Calculated properties

With PBEsol, we obtain for ScAlN2 in P4/mmm ([110] axis strained uniaxially by -1%) a bulk modulus B_0 of 232 GPa.
With PBEsol, we obtain for LiIrAl2 in Fm-3m a bulk modulus B_0 of 146 GPa.
Calculations on YLuV2O8 in I-4m2 with LDA yield a bulk modulus B_0 of 156 GPa.
Calculations on Heusler LiNi2Ge with PET-OMat-S (machine-learned potential) yield a bulk modulus B_0 of 131 GPa.
Calculations on YCd in Pm-3m with PET-OMAD-S (machine-learned potential) yield a bulk modulus B_0 of 58 GPa.
With PET-OMAD-S (machine-learned potential), we obtain for InAl2PAs2 in I-4m2 a bulk modulus B_0 of 67 GPa.
Calculations on Ta2VB6 in R-3m with PET-OMAD-S (machine-learned potential) yield a bulk modulus B_0 of 253 GPa.
With PBEsol, we obtain for zincblende GaAs (at 4 GPa) a bulk modulus B_0 of 88 GPa. In the lab, GaAs (F-43m) at ambient pressure shows a bulk modulus of 74.8 GPa (single crystal, 300 K, from single-crystal elastic constants).